- Cu3SbTe4 in R3m, at 1.5 GPa: PBE+D3(BJ) density of electronic states g(E) within roughly 0.2 eV on either side of the Fermi level 0.531 states/eV per atom
- SnWO5 in Pm, +1% biaxial strain in the (001) plane: DFT-PBEsol (remark: doubtful) electron band mass 0.48 m0
- VNb2CN2 in I4mm, #107: DFT (LDA) density of electronic states g(E) within roughly 0.2 eV on either side of the Fermi level 0.727 states/eV per atom, highest spin moment of any atom 0.000 Bohr magnetons
- rock-salt CaS, P = 1 GPa: GW (G0W0@LDA) calculated E_g 4.17 eV; vs observed: CaS (cubic, Fm-3m) at ambient pressure: band gap 4.52 eV (single crystal, indirect, optical absorption)
- SrFe2SnO6 in P4/mmm, #123, P = 1.5 GPa: DFT-PBEsol unit cell dimension a 3.770 angstrom, c-axis length 7.557 angstrom, ρ 6.402 g/cc, average nearest-neighbor distance ⟨d_NN⟩ 2.040 angstrom, average distance from the Sr site to its 12 nearest neighbors 2.682 angstrom
- Na2SnWO6 in R-3, #148: LAK E_f -2.24 eV per atom
- Ti3V2CN4 in R-3m, #166, ε_[11-20] = -1.2%, uniaxial: GFN1-xTB (tight binding) V/N 8.4 Å^3/atom
- AuZn2 in I4/mmm: PET-MAD-S 1.6 (machine-learned potential) frequency of the lowest Γ-point optical mode (negative values denote imaginary frequencies) 107.1 cm⁻¹
- CaPd2As2 in I4/mmm, #139, +3% isotropic strain within the (001) plane: DFT (LDA) density of electronic states g(E) within roughly 0.2 eV on either side of the Fermi level 0.372 states/eV per atom
- NbWGe2Si2 in Cm, #8, +1% isotropic strain within the (001) plane: DFT-PBEsol unit cell dimension a 8.876 angstrom, b-axis length 3.315 angstrom, c-axis length 6.531 angstrom, ρ 8.914 g/cc, average nearest-neighbor distance ⟨d_NN⟩ 2.670 angstrom, min. Nb–1NN distance 2.682 angstrom
- GaAlAs2 in Cm, Cm order: DFT-PBE ΔE relative to the Pmn21 configuration 0.046 meV/atom
- TaTiS2Se2, two-dimensional (2D) nanosheet: DFT-PBEsol average nearest-neighbor distance ⟨d_NN⟩ 2.474 angstrom, thickness excluding van der Waals radii 3.416 angstrom, unit cell dimension a 3.354 angstrom, b-axis length 5.793 angstrom, average distance from the Ti site to its 6 nearest neighbors 2.501 angstrom
- AuInSn in Cm, +1% biaxial strain in the (001) plane: DFT (LDA) distance from Au to its farthest first-shell neighbor 2.882 angstrom, strain component in the direction normal to (001) -1.229 %
- CuIn in Pm-3m, #221: DFT (LDA) (remark: doubtful) average v_F 11.46 10⁵ m/s
- InBSF4 in F-43m: PET-MAD-S 1.6 (machine-learned potential) V/N 12.6 Å^3/atom
- Tl2MnCoBr6 in P-3m1, #164: DFT-PBE V/N 30.6 Å^3/atom
- SnGeSiN4 in I2_12_12_1, #24: PET-OMAD-S (machine-learned potential) E_f -0.36 eV per atom
- Ag2InGaTe4 in Fmm2, #42: PET-OMAD-S (machine-learned potential) frequency of the lowest Γ-point optical mode (negative values denote imaginary frequencies) 40.38 cm⁻¹
- Al4P3Sb in R3m, #160, ε_[0001] = -1%, uniaxial: DFT-PBE V/N 22.8 Å^3/atom
- PtCu in Pmmn, #59: PET-OMat-S (machine-learned potential) V/N 13.9 Å^3/atom
- HfNbN2 in P4/mmm, #123: DFT-PBEsol (remark: doubtful) average v_F 8.380 10⁵ m/s
- Mg4GeHfO8 in P3m1, #156: LAK (remark: doubtful: it includes the strain energy of another functional's geometry) E_f -2.85 eV per atom
- Zn10SSe8Te in Cm, #8: DFT-HSE06 calculated minimum direct band gap 2.095 eV
- Sb4S3Te3 in Immm, #71: DFT-PBEsol calculated E_g 0.00 eV
- TaNb2WC4 in Pmm2, +4.5% biaxial strain in the (001) plane: MACE-MPA-0 (machine-learned potential) strain energy 76.21 meV/atom, average in-plane stress (σ_xx + σ_yy)/2 (tensile > 0) 22.72 GPa
- SnSiO4 in R-3m, #166: DFT-PBEsol electron band mass 0.54 m0
- Cs2AgGaCl6 in P-3m1, #164, +2.4% [0001] uniaxial strain, lateral dimensions fixed: SCAN calculated minimum direct band gap 2.798 eV
- YScInN3 in Imm2, #44, +3.6% [001]/[100] shear strain: r²SCAN+rVV10 electron band mass 0.42 m0
- Pt2Co2SiGe3 in Pm, #6: PET-OMat-S (machine-learned potential) E_f -0.42 eV per atom
- CaLaCr3O7 in P21: PBE+U unit cell dimension a 5.557 angstrom, b-axis length 7.541 angstrom, c-axis length 7.524 angstrom, conventional unit cell angle β 93.30 deg
- Pb2ZrHfO6 in Pmm2, -2% biaxial strain in the (001) plane: DFT-r2SCAN (remark: doubtful) hole effective mass (harmonic mean over directions) 0.558 m0
- HfTiO4 in P2_1/m, #11, -1.2% isotropic strain within the (010) plane: DFT-PBE electron band mass 1.48 m0